{"formula": "Pd3Rh", "sg": "No. 221", "xc": "revPBE", "density of states within about 0.4 eV of the Fermi energy [states/eV per atom]": 1.668}
{"formula": "LaPbTe2", "sg": "No. 123", "xc": "PBEsol", "density of states within about 0.4 eV of the Fermi energy [states/eV per atom]": 0.567, "highest Γ-point phonon frequency of the simulation cell [cm^-1]": 144.2, "mixing energy relative to LaTe and PbTe in the Fm-3m structure [meV/atom]": 49.20}
{"formula": "ZnCd3O4", "sg": "Pm-3m", "xc": "PBEsol", "remark": "doubtful", "density of states within about 0.4 eV of the Fermi energy [states/eV per atom]": 0.048}
{"formula": "B2 TiOs", "sg": "No. 221", "xc": "optB88-vdW", "density of states within about 0.4 eV of the Fermi energy [states/eV per atom]": 0.233}